DFT results

## Y2Ba3O6 in I4/mmm, (1 0 3) face
r2SCAN results
surface energy σ: 0.79 J m-2

## CdAl4P4Se in R3m, (11-23) surface
r2SCAN results
remark: may be polar
surface energy σ: 0.95 J m-2